monoclinic IrSbP(010) surface (space group No. 14) (film thickness 6.2 Å) was studied in r2SCAN meta-GGA, where its surface energy γ equals 1.29 J m⁻².
A (010) slab of orthorhombic elemental gallium (Ga) (space group No. 63) (film thickness 16.0 Å) was studied in LDA+SOC, where its DOS within ~0.2 eV of EF equals 0.392 states/eV per atom.
monoclinic ordered Hf0.5Ti0.5Se2 (space group No. 7) was studied in MS0, where its harmonic mean of the directional hole effective masses equals 0.317 m₀.
Within HSE06 hybrid DFT, Pb substituting for In (5-fold site) in Mg3In2O6 (space group R3m) (1 in 6) (remark: doubtful: the cells may differ in a second way, such as a distortion that only some of them made, so their differences needn't come from the stated change) is found to have a computed largest gap near EF of 1.447 eV, a net spin magnetic moment per cell of 0.500 μB and a maximum atom-resolved spin moment of 0.117 μB.
Neutral Cu on the Sn site (Cu_Sn) (3-fold site) in trigonal ZrCuSn (space group No. 157) (27-atom host supercell, chemical potentials taken from the elemental phases) was studied in r2SCAN meta-GGA, where its energy of formation equals 0.95 eV.
Within r2SCAN meta-GGA, Mo substituting for Zr in ZrNi2P2 (space group I4/mmm) (1 in 5) is found to have a DOS within ~0.4 eV of EF of 0.393 states/eV per atom.
PtPdNi2 (space group R-3m) was studied in HSE06 hybrid DFT, where its magnetic moment per atom equals 0.58 μB per atom.
monoclinic Mg2Zn4Se5Te (space group No. 8) was studied in MACE-MPA-0 (machine-learned potential), where its ΔHf equals -0.83 eV atom⁻¹.
Within r²SCAN+rVV10, a neutral Se monovacancy (V_Se) (next to 2 Mo and 1 Re) in orthorhombic TaMo2ReSe8 (space group No. 25) (24-atom supercell) (remark: doubtful) is found to have a spin polarization near the Fermi level of -5.30 % and a net spin magnetic moment per cell of 0.808 μB.
Within r²SCAN+rVV10, tetragonal Ti2RuNiSb2 (space group No. 122) is found to have a ΔHf of -0.70 eV atom⁻¹.
Within HISS, a Zr atom occupying a Ti lattice site (Zr_Ti) (site 3 of 3) in orthorhombic Ti5B6 (space group No. 65) (1 of 20 replaced) is found to have a DOS within ~0.4 eV of EF of 0.289 states/eV per atom.
hexagonal MoSi2C3 (space group No. 186) was studied in HSE06 hybrid DFT, where its DOS within ~0.4 eV of EF equals 0.206 states/eV per atom.
Neutral La on the Y site (La_Y) in monoclinic Na2LaYSe4 (space group No. 10) (32-atom host supercell, chemical potentials taken from the elemental phases) was studied in r2SCAN meta-GGA, where its energy of formation equals -0.11 eV.
orthorhombic In2Ga3As2Sb3 (space group No. 44) was studied in r2SCAN meta-GGA, where its V/N equals 28.7 Å³ per atom.
Within r²SCAN+D3(BJ)-ATM, a neutral Sn-on-Pt antisite in TaSn2Pt2Se10 (space group P-3m1) (45-atom cell) is found to have a DOS within ~0.4 eV of EF of 0.180 states/eV per atom.
Within HSE06 hybrid DFT, a Nb atom occupying a Mo lattice site (Nb_Mo) in cubic MoNi5 (space group No. 216) (1 of 4 replaced) is found to have a substitution energy E_sub of -1.92 eV.
SrCaNiSi3 (space group P-62m) was studied in DFT (PBEsol), where its V/N equals 20.0 Å³ per atom.
Within WC, hexagonal ZrCoZn (space group No. 189) is found to have a DOS within ~0.4 eV of EF of 0.853 states/eV per atom.
A neutral Nb monovacancy (V_Nb) (site 1 of 3) in tetragonal ordered Ta0.125Nb0.875 (space group No. 139) (Ta-rich limit, 32-atom supercell) was studied in r2SCAN meta-GGA, where its energy of formation equals 3.05 eV.
Within DFT (PBEsol), orthorhombic Sc6Zn5Si (space group No. 65) is found to have a DOS within ~0.4 eV of EF of 0.726 states/eV per atom, a VRH shear modulus G of 47.03 GPa, a VRH-averaged elastic modulus E of 119.5 GPa, a ν_VRH of 0.271, a polycrystalline longitudinal sound velocity of 5.543 km s⁻¹ and a S-wave velocity of the polycrystalline material of 3.108 km s⁻¹.
Within MACE-MPA-0 (machine-learned potential), rhombohedral CuAg3Al4O8 (space group No. 166) is found to have a VRH shear modulus G of 71.82 GPa, a VRH-averaged elastic modulus E of 187.7 GPa, a C11 of 275.7 GPa, a C12 of 87.54 GPa, a C13 of 73.44 GPa and a C33 of 467.4 GPa.
A Hg atom occupying a Ga lattice site (Hg_Ga) (site 4 of 5) in monoclinic InGa5As3Sb3 (space group No. 8) (5% Hg doping) was studied in r2SCAN meta-GGA, where its computed energy of the lowest unoccupied state relative to the highest occupied state equals 0.000 eV.
Within HSE06 hybrid DFT, tetragonal Sc4Ge2O(100) surface (space group No. 139) (film thickness 4.1 Å) is found to have a DOS within ~0.2 eV of EF of 1.061 states/eV per atom.
Within PET-OMAD-S (machine-learned potential), Y4InSnC2 (space group P-6m2) is found to have a V/N of 22.0 Å³ per atom.
Within DFT (PBEsol), rhombohedral Cd2Zn2Se3Te (space group No. 160) (remark: without LO-TO splitting) is found to have a highest Γ-point phonon frequency of 224 cm-1.
Within DFT (PBEsol), orthorhombic Ta2Rh3 (space group No. 43) is found to have a DOS within ~0.4 eV of EF of 0.662 states/eV per atom.
Within r2SCAN meta-GGA, hexagonal KCuSe(11-20) surface (space group No. 194) (film thickness 6.2 Å) is found to have a valence band maximum below the vacuum level of 4.28 eV.
Within r2SCAN meta-GGA, face-centered cubic platinum(311) surface (film thickness 5.9 Å) is found to have a DOS within ~0.2 eV of EF of 1.070 states/eV per atom.
tetragonal LaAu2Ag2(100) surface (space group No. 139) (film thickness 6.0 Å) was studied in DFT-LDA, where its computed bandgap energy equals 0.00 eV.
Within r2SCAN meta-GGA, the (110) surface of Mn2IrAl (space group F-43m) (4.1 Å film) is found to have a work function Φ of 4.19 eV.
Within r2SCAN meta-GGA, a Ge atom occupying a Ti lattice site (Ge_Ti) in rock-salt titanium(IV) carbide (space group No. 225) (1 of 16 replaced) is found to have a DOS within ~0.4 eV of EF of 0.149 states/eV per atom.
Within r²SCAN+D3(BJ), triclinic PdTe4 (space group No. 2) is found to have a DOS within ~0.4 eV of EF of 0.514 states/eV per atom.